Simulation summary

MgGa2Al2 [I4/mmm], neutral Al-on-Mg antisite, 45-atom cell / r2SCAN meta-GGA (remark: doubtful) / density of states within about 0.4 eV of the Fermi level 0.260 states/eV per atom
Y2NiZn7 [P-4m2], neutral Zn vacancy (site 4 of 5), 30-atom cell / HSE06 hybrid DFT / density of states within about 0.4 eV of the Fermi level 0.476 states/eV per atom
In2RhY6 [P-62m, #189], neutral In_Y center (14-fold site), cell size N_atoms = 27 / HSE06 hybrid DFT / density of states within about 0.4 eV of the Fermi level 0.844 states/eV per atom
BaP2V2 [I4/mmm, #139], As_P center, substituted fraction x = 1/10 / rev-vdW-DF2 / density of states within about 0.4 eV of the Fermi level 0.699 states/eV per atom
O12TaTi5 [C2/m, #12], neutral Vac_Ti center (site 1 of 3), cell size N_atoms = 36 / GGA-PBEsol / density of states within about 0.4 eV of the Fermi level 0.400 states/eV per atom
Co4HfSc [F-43m, #216] / HSE06 hybrid DFT / density of states within about 0.4 eV of the Fermi level 0.771 states/eV per atom
CoFe4IrSi2 [P-4m2, #115], Al_Si center, substituted fraction x = 1/8 / r2SCAN meta-GGA / density of states within about 0.4 eV of the Fermi level 0.430 states/eV per atom / spin polarisation near the Fermi level -5.02 % / net spin moment of the cell 40.75 μB / largest spin moment on one atom 2.886 μB
Ag2SSe2 [C2/m, #12] / r2SCAN meta-GGA / density of states within about 0.4 eV of the Fermi level 0.386 states/eV per atom
Ca2Si2SrZn2 [R-3m, #166], neutral Ca_i center, cell size N_atoms = 28 / HSE06 hybrid DFT / density of states within about 0.4 eV of the Fermi level 0.324 states/eV per atom
Ti3Ta2NbRu6 [P4mm], neutral Ru vacancy (next to 2 Nb and 6 Ti), 24-atom cell / GGA-PBEsol / density of states within about 0.4 eV of the Fermi level 0.772 states/eV per atom
Cd4S4SeSn [R3m, #160], neutral Vac_Cd center (site 1 of 4), cell size N_atoms = 30 / TM / density of states within about 0.4 eV of the Fermi level 0.154 states/eV per atom
N7Ta3W4 [P-6m2, #187], C_N center (site 4 of 4), 14.3% C-doped / r2SCAN meta-GGA / density of states within about 0.4 eV of the Fermi level 0.321 states/eV per atom